Simulation summary

At the PBEsol level, a substitutional Hf impurity at the Zr site (Hf<sub>Zr</sub>) in ZrV<sub>2</sub> intermetallic (#141) ((001)-oriented, in-plane biaxial strain of -1.2%, 1 of 8 sites doped) shows a substitution energy of -0.07 eV.

At the vdW-DF-cx level, the (100) surface of platinum palladium silicide (PtPdSi) (#119) (8.1 Å thin film) shows a work function of 5.03 eV.

According to LDA, zirconium tin selenide (ZrSn<sub>3</sub>Se<sub>8</sub>) (#164) (remark: doubtful: the gap is so narrow that the bands may be crossed or inverted) has a theoretical smallest direct gap of 0.139 eV.

At the PBE level, the (0001) surface of Ni<sub>2</sub>In<sub>3</sub> intermetallic (#164) (16.1 Å thin film) shows a density of states within about 0.2 eV of the Fermi level of 0.412 states/eV per atom.

At the PBEsol level, NbVO5 (Cm) shows a theoretical smallest direct gap of 1.999 eV.

According to r²SCAN, a neutral S interstitial in rock-salt MgS (Fm-3m) (32-atom cell, Mg-rich) (remark: doubtful: the cell, or its vacuum, may be too small for this result) has a defect formation energy of 6.14 eV.

At the PBEsol level, ZrTiSi2 (Pmc21) shows an energy of formation of -0.90 eV/atom.

At the PBEsol level, the (10-10) surface of Li<sub>3</sub>YBi<sub>2</sub> intermetallic (#164) (12.1 Å thin film) shows a work function of 3.72 eV.